Simulation summary

| compound | symmetry | system | method | remark | result |
|---|---|---|---|---|---|
| H_i in a-In-Ga-Mg-O (In:Ga:Mg = 1:1:1) | - | 154-atom sample no. 1 | r²SCAN | a learned potential made the glass; not checked against measurements; the RPA puts such levels lower in energy; corrected for the glass's own relaxation | charge transition level ε(+1/-1) below the CBM using the lowest-energy site of each charge state (-1 state restricted to the hydride) -0.67 eV; energy of the conduction band minimum relative to the (+1/-1) transition level, between each charge state's most favourable site -0.09 eV |
| an O vacancy holding one H in amorphous Ga-Sn oxide (Ga:Sn = 1:1) | - | mean over sites | HSE | a learned potential made the glass; not checked against measurements; the RPA puts such levels lower in energy; some of its traps are shallow in r2SCAN, and may ionise in a larger cell; at some sites another trap is over 1 eV lower | (+1/-1) charge transition level below the CBM -0.54 eV; (+1/-1) charge transition level below the conduction band minimum, after any downhill hop in each charge state -0.72 eV |
| H_i defect in amorphous Sn-Zn oxide, cation ratio Sn:Zn = 1:2 | - | mean over samples | HISS | a learned potential made the glass; not checked against measurements; some of its traps are shallow in r2SCAN, and may ionise in a larger cell | energy of the conduction band minimum relative to the (+1/-1) transition level, between each charge state's most favourable site -0.05 eV |
| α-quartz GeO₂ | P3₁21 | Cl_O center | DD-RSH-CAM | the host's gap may be too wide; this method missed its lab check | (+1/-1) charge transition level below the CBM 1.77 eV |
| 3R-MoS₂ | R3m | Ni_Mo center | DD-RSH-CAM | less sure for a partly filled d or f shell; this method missed its lab check | (-1/-2) charge transition level below the CBM 0.36 eV |
| S_P point defect in unsupported 1L black phosphorus | - | - | r2SCAN+rVV10 + spin-orbit coupling | such values missed their lab check | (0/-1) charge transition level below the CBM -0.11 eV |
| an O vacancy in amorphous In-Si-Zn oxide (In:Si:Zn = 3:1:2) | - | mean over 4 sites with 2 In + 1 Si around the O site | HSE | a learned potential made the glass; not checked against measurements; the RPA puts such levels lower in energy; leaves out sites that trap nothing; some of its traps are shallow in r2SCAN, and may ionise in a larger cell | (+2/0) charge transition level below the CBM -0.62 eV; +2/0 charge transition level below the conduction-band edge, without any site change between charge states -0.21 eV |
| a-InGaZnO (In:Ga:Zn = 2:2:1) with one O atom replaced by F | - | at an O site originally bonded to In at 2.05 Å, In at 2.13 Å, In at 2.16 Å | DD-PBE0 | a learned potential made the glass; not checked against measurements; one site in one model; includes a lasting rearrangement of the glass | (+1/-1) charge transition level below the CBM 0.14 eV |
| H_i in a-In-Ga-Sn-O (In:Ga:Sn = 1:1:1) | - | mean over sites | HISS | a learned potential made the glass; not checked against measurements; some of its traps are shallow in r2SCAN, and may ionise in a larger cell | (+1/-1) charge transition level below the CBM -0.36 eV; (+1/-1) charge transition level below the conduction band minimum, after any downhill hop in each charge state -0.37 eV |
| a-InGaZnO₄ (cooled at 270 K/ps) with interstitial O | - | at a site where it rests at charge 0 as a peroxide ion, with O bonded to Ga at 1.84 Å, Zn at 2.01 Å, and O bonded to In at 2.13 Å | HSE | a learned potential made the glass; not checked against measurements, and a related check on crystals missed; a single hole may be bound too weakly; one site in one model; a lower form of another sort isn't counted | (-1/-2) charge transition level below the CBM 1.54 eV; (-1/-2) charge transition level above the VBM 0.78 eV |
| H_i defect in amorphous In-Si oxide, cation ratio In:Si = 14:1 | - | 152-atom sample no. 4 | HISS | a learned potential made the glass; not checked against measurements | charge transition level ε(+1/-1) below the CBM using the lowest-energy site of each charge state (-1 state restricted to the hydride) -1.05 eV; energy of the conduction band minimum relative to the (+1/-1) transition level, between each charge state's most favourable site -0.63 eV |